DFT-r2SCAN predicts that Ir4In4AlB in No. 12 (remark: doubtful: the cell and its end members may not have kept one structure) has a mixing energy relative to Ir2In2B and Ir2In2Al in the Immm structure of -25.28 meV atom⁻¹.